ordered Sn0.5Ge0.5O2 [Cmmm], -3% [001] uniaxial strain | PET-MAD-S 1.6 (machine-learned potential) | frequency of the lowest Γ-point optical mode (negative values denote imaginary frequencies): 112.6 cm⁻¹
WMoO6 [Pmn21], +2% biaxial strain in the (010) plane | r2SCAN+rVV10 | effective mass of electrons: 1.09 m_0